Calculated properties

With LAK, we obtain for La₂Au intermetallic in Pnma (r2SCAN-relaxed structure, b < a < c) a ρλ along the a axis at constant λ of 17.9 ×10⁻¹⁶ Ω m², a ρλ along the b axis at constant λ of 16.2 ×10⁻¹⁶ Ω m², a ρ₀λ product along c (constant mean free path approximation) of 37.6 ×10⁻¹⁶ Ω m² and a ρλ product (constant mean free path, from the direction-averaged conductivity) of 20.8 ×10⁻¹⁶ Ω m².

Calculations on LuAu₃Al₇ intermetallic in R3̄c (at the r2SCAN equilibrium geometry) with LAK yield a ρλ along the a axis at constant λ of 22.4 ×10⁻¹⁶ Ω m², a ρ₀λ product along c (constant mean free path approximation) of 49.6 ×10⁻¹⁶ Ω m² and a ρλ product (constant mean free path, from the direction-averaged conductivity) of 27.4 ×10⁻¹⁶ Ω m².